Computed values

Ba1 Te4 Y2 [Cmcm] was studied in r2SCAN+rVV10 shifted to the HSE06 gap, where its index of refraction for a-polarized light (589 nm) equals 3.12, its refractive index n_b at 589 nm equals 3.06 and its n_c(589 nm) equals 3.13.